Computed values

formula	symmetry	system	functional	remark	result
V4Cr	R-3m	-3% uniaxial strain along [0001]	MACE-MPA-0 (machine-learned potential)	-	average volume per atom 12.8 A^3/atom
Ta2MoSe4Te2	P3m1	+1.5% biaxial strain in the (0001) plane	HSE12s+SOC	-	DOS within ~0.2 eV of EF 0.411 states/eV per atom
orthorhombic As1 B3 P2	Pmm2, No. 25	-	GFN1-xTB (tight binding)	doubtful	effective mass of electrons 0.41 m_e
orthorhombic Cd1 S2 Se2 Zn3	Cmm2, No. 35	on the lattice of PbZn3S2Se2	DFT (PBEsol)	-	calculated energy band gap 0.68 eV
tetragonal Fe1 Pt2 Zn1	P4/mmm, No. 123	-	DFT (PBEsol)	-	average volume per atom 13.7 A^3/atom
monoclinic Ag2 Cd1 Pb1 S3 Te1	Cm, No. 8	-	HSE06 hybrid DFT	-	average volume per atom 27.5 A^3/atom
tetragonal Cu2 Mn1 Sc1	P4/mmm, No. 123	-	DFT-LDA	-	calculated energy band gap 0.00 eV
orthorhombic Ni5 Zn1	Cmmm, No. 65	on the lattice of MgNi5	rVV10	-	magnetization M 0.35 μ_B/atom
orthorhombic Al1 O1 Zr3	Cmcm, No. 63	+1.5% biaxial strain in the (001) plane, other dimensions held	HSE12	-	calculated energy band gap 0.00 eV
mitrofanovite Pt3Te4	-	at 0.5 GPa	DFT (PBEsol)	-	DOS within ~0.2 eV of EF 0.321 states/eV per atom
α-quartz germanium(IV) oxide	-	-3% uniaxial strain along [0001]	r2SCAN meta-GGA	doubtful	directional harmonic mean hole mass ⟨1/mh*⟩⁻¹ 3.791 m_e
Rh2Pt7	Fmmm	on the lattice of Co2Pt7	PET-OMat-S (machine-learned potential)	-	K0 286 GPa